With a mean-field microkinetic model on r2SCAN+rVV10//rev-vdW-DF2 (worse than guessing on published processes), we obtain for a two-step thermal ALD cycle Ni(dmap)2 → O₂ depositing Ni on Ni(111) (doses: 10 Pa for 2 s then 100 Pa for 10 s, with 5 s purges, dmap: 1-dimethylamino-2-propoxide) (remark: this model missed its lab check; the growth of metal is probably false, as such processes give oxides; the model has no sink for the precursor's carbon, so any that stays limits growth; saturation is unsure, as dense layers rebuild the surface) a lowest temperature of the ALD window (scanned from 50 to 400 °C) of 225 °C.